DFT results

HSE06 on r2SCAN geometries gives an O atom (bonded to 1 Ga and 2 Zn; 3.58 Å from the defect) at an O vacancy holding one H (charge -1; as H on metal; the missing O was bonded to 2 In and 1 Ga; nearest metals Ga at 1.7 Å, In at 2.6 Å, Ga at 3.2 Å, Zn at 3.3 Å and In at 3.5 Å) in amorphous InGaZnO4 of low density (4.75 g/cm³) (remark: such values missed their lab check; a learned potential made the glass; it may ionize in a larger cell; metals trap two of the electrons, and in HSE06 such forms are almost never as stable as charge +1) a ¹⁷O quadrupole coupling constant (C_Q) of 4.08 MHz.